When one CH4 molecule in amorphous Si-O-C network in which 9% of the atoms are C and none are H (model stoichiometry Si42C10O64) (saddle-point configuration at one amorphous cell's Si9O9 ring bottleneck, nearest atom 2.44 Å from the center in the gas-free matrix, minimum penetrant–matrix distance H–O 2.21 Å) is calculated with r2SCAN+rVV10 (remark: the glass is a bond-switching model), the atoms-in-molecules (AIM) net molecular charge is 0.02 e, the maximum bond length in the molecule is 1.088 Å, the Δr_max of the host atoms is 0.27 Å and the glass strain energy is 0.27 eV. When a C atom (in a molecule with no bond to the surface; bonded to 3 H and C; one of 2 alike) of intact adsorbed iPrOH on amorphous SiO2 surface at a coverage of 4.1 OH per nm² (0.69 nm⁻² coverage) is calculated with PBEsol ΔSCF on r2SCAN+rVV10 geometries (remark: its lab check passed, but had no case like this; one small patch, and a learned potential made the glass; the surface is metastable, as it has a lower form), the C 1s BE (vs. E_vac of the adsorbate-free surface, one-point calibration to experiment) is 290.08 eV.